First-principles data

AlN, layered hexagonal, buckling suppressed by constraint, cation-site dopants Mg (25%) and Ta (12.5%), film constrained in plane to the (0001) net of the wurtzite phase, equibiaxial strain -3%, alloy modeled by one Al30Mg12Ta6N48 SQS by r2SCAN+rVV10 → volume per cation site 19.64 Å³, c/a ratio 1.492, mean in-plane stress (positive if tensile) -46.6 GPa
polar orthorhombic (Pca21) HfO2 with La on 6.25% of the cation sites and Nb on 6.25% of the cation sites, (001) film at -2% biaxial strain, one quasi-random Hf28La2Nb2O64 cell, uniform polarization reversal with oxygen crossing the cation planes, through Pbcm by r2SCAN+rVV10 → volume per cation site (at the transition state) 32.71 Å³, calculated band gap (at the transition state) 3.6 eV